{"compound": "BH3* dissociating to BH2* + H* on Ru(10-15) at 2.4 Me-amd/nm²", "system": "1.69 nm² cell, Me-amd: N,N'-dimethylacetamidinate", "method": "RPBE//rev-vdW-DF2", "remark": "any barrier to entering the layer is left out; the top lies below the separated reactants or products", "energy of the transition state relative to the gas-phase reactant [eV]": -2.15}